First-principles data

[LDA+U] Ag2MnTeO6 (R3): magnetization M = 0.30 μB per atom
[PET-OMat-S (machine-learned potential)] MgCd5S2Te4 (P3m1): lowest q = 0 optical phonon frequency ν_opt (minus sign if imaginary) = 19.10 cm^-1
[r2SCAN] SrCaPd2Al6 (Amm2): volume per atom = 20.3 Å³ per atom
[PBEsol] Li7Mn5O12 (P2/m): electronic DOS in a window of about ±0.4 eV centered on the Fermi energy = 0.278 states/eV per atom, spin polarization near the Fermi level = -95.72 %, largest atomic spin magnetic moment = 2.175 Bohr magnetons